[PBEsol ΔSCF on HSE06 geometries] SiO₂ on strained Si₀.₇₅Ge₀.₂₅(001) lattice-matched in plane to Si, Si atom (bonded to 4 Si at 2.34 to 2.63 Å; 2.1 Å from the defect's centre; 3.5 Å into the Si0.75Ge0.25 from the interface) at a Ge vacancy (charge 0; 2.1 Å into the Si0.75Ge0.25 from the interface) in a stack (remark: atoms' shifts narrowly missed their lab check; one small model of the interface; the alloy is an ordered stand-in; the frozen core made Si's shifts 12% too large in test molecules): Si 2p binding energy shift referenced to the average in the interior of defect-free Si₀.₇₅Ge₀.₂₅ = -0.38 eV, initial-state contribution to the Si 2p core-level shift relative to the mean line position inside defect-free Si₀.₇₅Ge₀.₂₅ = -0.34 eV, Si 2p CLS, final-state term (zero at the mean line inside defect-free Si₀.₇₅Ge₀.₂₅) = -0.04 eV
[HSE06 ΔSCF] SiO₂/Si(001) (biaxial strain: 1.5%, compressive), Si atom (bonded to 1 H at 1.60 Å and 3 Si at 2.32 to 2.33 Å; bonded to the added H; 8.7 Å into the Si from the other interface) at interstitial H (charge +1; 8.1 Å into the Si from the interface) in a stack (remark: atoms' shifts narrowly missed their lab check; one small model of the interface; the frozen core made Si's shifts 12% too large in test molecules): ΔBE (Si 2p, same atom, with defect minus without) = 1.13 eV
[r2SCAN ΔSCF on HSE06 geometries] SiO₂/GaN(11̄00), Si atom (bonded to 3 O at 1.61 to 1.63 Å and 1 Si at 2.41 Å; 1.2 Å from the defect's centre; 4.6 Å into the amorphous SiO2 from the interface) at an O vacancy (charge 0; 4.3 Å into the amorphous SiO2 from the interface) in a stack (remark: atoms' shifts narrowly missed their lab check; one small model of the interface; the frozen core made Si's shifts 12% too large in test molecules): ΔBE(Si 2p) vs. the interior mean of defect-free amorphous SiO₂ = -0.95 eV
[HSE06 ΔSCF] SiO₂/4H-SiC(112̄0) stack, Si atom (bonded to 2 O at 1.62 Å and 2 C at 1.78 to 1.91 Å; 2.6 Å from the defect's centre; 0.2 Å into the amorphous SiO2 from the interface) at Si on C's site (charge 0; 2.0 Å into the 4H-SiC from the interface) in a stack (remark: atoms' shifts narrowly missed their lab check; one small model of the interface; the frozen core made Si's shifts 12% too large in test molecules): ΔBE (Si 2p, same atom, with defect minus without) = 0.16 eV
[r2SCAN ΔSCF on HSE06 geometries] HfO₂/SiO₂ on Si₀.₇₅Ge₀.₂₅(001) pseudomorphically strained to Si, Si atom (bonded to 2 O at 1.62 to 1.63 Å and 2 Ge at 2.36 Å; bonded to the added O; 0.4 Å into the Si0.75Ge0.25 from the Si0.75Ge0.25/SiO2 interface at the channel's lower face) at a Si dangling bond (backed by two Ge and one O) with added OH (charge 0; 0.4 Å into the amorphous SiO2 from the Si0.75Ge0.25/SiO2 interface at the channel's lower face) in a stack (remark: atoms' shifts narrowly missed their lab check; one small model of the interface; the alloy is an ordered stand-in; the frozen core made Si's shifts 12% too large in test molecules): Si 2p binding energy shift referenced to the average in the interior of defect-free Si₀.₇₅Ge₀.₂₅ = 1.61 eV
[r2SCAN ΔSCF on HSE06 geometries] HfO₂ (monoclinic, (001) orientation) on SiO₂ (amorphous), Si atom (bonded to 3 O at 1.61 to 1.65 Å and 1 Si at 2.37 Å; 1.4 Å from the defect's centre; 4.2 Å into the amorphous SiO2 from the interface) at an O vacancy (charge 0; 4.6 Å into the amorphous SiO2 from the interface) in a stack (remark: atoms' shifts narrowly missed their lab check; one small model of the interface; the frozen core made Si's shifts 12% too large in test molecules): ΔBE(Si 2p) vs. the interior mean of defect-free amorphous SiO₂ = -0.77 eV
[r2SCAN ΔSCF] diamond-cubic Ge [Fd-3m], Si on Ge's site next to Si on Ge's site, at the measured lattice, charge 0, atom: Si with 1 Si at 2.37 Å and 3 Ge at 2.41 Å, part of the defect (remark: such values missed their lab check; one k-point can split like atoms by about 0.3 eV; the frozen core may make Si's shifts 10 to 20% too large): Si 2p core-level shift with respect to Si_Ge in the 0 charge state = -0.01 eV, Si 2p initial-state CLS vs. Si_Ge (q = 0) = -0.04 eV, final-state relaxation contribution to the Si 2p BE shift (reference: Si on the Ge sublattice at charge 0) = 0.03 eV
[HSE06 ΔSCF on r2SCAN geometries] 4H-silicon carbide, substitutional vanadium on the silicon site adjacent to interstitial carbon, 4H polytype, charge +3, on the Si site with 4 C at 1.88 to 1.89 Å, atom: Si with 4 C at 1.83 to 2.31 Å and 1 V at 2.55 Å, 2.6 Å from the defect (remark: such values missed their lab check; the frozen core may make Si's shifts 10 to 20% too large): ΔE_B(Si 2p) relative to the same site in the perfect lattice = 2.04 eV, Si 2p core-level binding energy shift relative to the average over Si sites in the perfect crystal = 2.06 eV
[HSE06 ΔSCF] pseudomorphic Si₀.₇₅Ge₀.₂₅/Si(001), Si atom (bonded to 3 Si at 2.35 to 2.49 Å; 2.1 Å from the defect's centre; 7.5 Å into the Si0.75Ge0.25 from the other interface) at a Si vacancy (charge 0; 7.6 Å into the Si0.75Ge0.25 from the interface) in a stack (remark: atoms' shifts narrowly missed their lab check; one small model of the interface; the frozen core made Si's shifts 12% too large in test molecules): Si 2p binding energy shift referenced to the average in the interior of defect-free Si₀.₇₅Ge₀.₂₅ = -0.03 eV
[r2SCAN ΔSCF on HSE06 geometries] ZrO2/SiO2 on Si(001), Si atom (bonded to 1 H at 1.72 Å and 4 Si at 2.33 to 2.53 Å; bonded to the added H; 7.4 Å into the Si from the Si/SiO2 interface at the channel's upper face) at interstitial H (charge -1; 7.4 Å into the Si from the Si/SiO2 interface at the channel's lower face) in a stack (remark: atoms' shifts narrowly missed their lab check; one small model of the interface; the frozen core made Si's shifts 12% too large in test molecules): ΔBE (Si 2p, same atom, with defect minus without) = -0.44 eV
[r2SCAN ΔSCF on HSE06 geometries] film of HfO₂ on SiO₂-covered Si(110), Si atom (bonded to 3 O at 1.63 to 1.71 Å; 1.5 Å from the defect's centre; 1.1 Å into the amorphous SiO2 from the SiO2/HfO2 interface nearest the channel's upper face) at an O vacancy (charge 0; 0.6 Å into the amorphous SiO2 from the SiO2/HfO2 interface nearest the channel's upper face) in a stack (remark: atoms' shifts narrowly missed their lab check; one small model of the interface; the frozen core made Si's shifts 12% too large in test molecules): ΔBE (Si 2p, same atom, with defect minus without) = -1.54 eV
[HSE06 ΔSCF] non-crystalline Al₂O₃ layer over a non-crystalline SiO₂ underlayer, Si atom (bonded to 4 O at 1.56 to 1.77 Å; 2.7 Å from the defect's centre; 1.2 Å into the amorphous SiO2 from the interface) at an O vacancy (charge +2; 2.9 Å into the amorphous SiO2 from the interface) in a stack (remark: atoms' shifts narrowly missed their lab check; one small model of the interface; the frozen core made Si's shifts 12% too large in test molecules): ΔBE (Si 2p, same atom, with defect minus without) = 2.13 eV
[HSE06 ΔSCF] layer of SiO₂ on top of Si₃N₄, Si atom (bonded to 3 N at 1.72 to 1.75 Å and 1 Se at 2.29 Å; bonded to the added Se; 6.0 Å into the amorphous Si3N4 from the other interface) at an N dangling bond (backed by two Si) with Se in place of the N (charge +1; spin moment 1 μB; 5.5 Å into the amorphous Si3N4 from the interface) in a stack (remark: atoms' shifts narrowly missed their lab check; one small model of the interface; the mean of any spin-split line; the frozen core made Si's shifts 12% too large in test molecules): ΔBE (Si 2p, same atom, with defect minus without) = 0.49 eV
[r2SCAN ΔSCF on HSE06 geometries] Si4O5N2 on Si(001), Si atom (bonded to 4 Si at 2.36 to 2.39 Å; 2.7 Å from the defect's centre; 4.8 Å into the Si from the interface) at interstitial H (charge -1; 7.4 Å into the Si from the interface) in a stack (remark: atoms' shifts narrowly missed their lab check; one small model of the interface; the frozen core made Si's shifts 12% too large in test molecules): Si 2p CLS vs. the average BE inside defect-free Si = -0.47 eV
[r2SCAN ΔSCF] amorphous SiO2 between Pt(111) electrodes, Si atom (bonded to 4 O at 1.62 to 1.63 Å; 3.0 Å into the amorphous SiO2 from the electrode's outer plane) in a stack (remark: atoms' shifts narrowly missed their lab check; one small model of the interface; the stack has a lower, rebuilt form; the shift's zero is unsure by a few tenths of an eV; the frozen core made Si's shifts 12% too large in test molecules): ΔE_B(Si 2p) relative to the a-SiO₂ average taken 3–5.5 Å from the metal electrode = -0.42 eV
[r2SCAN ΔSCF on HSE06 geometries] film of Hf₀.₅Zr₀.₅O₂ on SiO₂-covered Si(001), Si atom (bonded to 1 O at 1.70 Å and 2 Si at 2.42 to 2.43 Å; 0.0 Å from the defect's centre; 0.1 Å into the Si from the Si/SiO2 interface at the channel's lower face) at a Si dangling bond (backed by two Si and one O) (charge -1; 0.1 Å into the Si from the Si/SiO2 interface at the channel's lower face) in a stack (remark: atoms' shifts narrowly missed their lab check; one small model of the interface; the frozen core made Si's shifts 12% too large in test molecules): Si 2p CLS vs. the average BE inside defect-free Si = -0.50 eV